intermetallic Pd₃In₇ (space group Im3̄m, cubic), at 300 K by r2SCAN → phonon frequency below which 50% of the heat is carried 28 cm⁻¹, phonon frequency below which 90% of the heat is carried 78 cm⁻¹
brownmillerite GaFeCa₂O₅, at 600 K by r2SCAN+U → phonon frequency below which 50% of the heat is carried 64 cm⁻¹, phonon frequency below which 90% of the heat is carried 338 cm⁻¹
SrSnS₂ (strontium tin sulfide) (space group P2₁/c, monoclinic), at 300 K by r2SCAN+rVV10 → phonon frequency below which 50% of the heat is carried 43 cm⁻¹, phonon frequency below which 90% of the heat is carried 127 cm⁻¹
hexagonal ScMnO₃, at 600 K by r2SCAN+U → phonon frequency below which 50% of the heat is carried 89 cm⁻¹, phonon frequency below which 90% of the heat is carried 228 cm⁻¹
Co₅FeS₈ (cobalt iron sulfide) (space group F4̄3m, cubic), at 300 K by r2SCAN → phonon frequency below which 50% of the heat is carried 73 cm⁻¹, phonon frequency below which 90% of the heat is carried 181 cm⁻¹
NiBaTeO₆ (space group P312, trigonal), at 600 K by r2SCAN+U → phonon frequency below which 50% of the heat is carried 77 cm⁻¹, phonon frequency below which 90% of the heat is carried 251 cm⁻¹
ordered Mg₀.₅Cd₀.₅S (space group Cm, monoclinic), at 300 K by r2SCAN → phonon frequency below which 50% of the heat is carried 35 cm⁻¹, phonon frequency below which 90% of the heat is carried 120 cm⁻¹
WMoTeSe3 (space group P-6m2), at 300 K by r2SCAN+rVV10 → phonon frequency below which 50% of the heat is carried 66 cm⁻¹, phonon frequency below which 90% of the heat is carried 110 cm⁻¹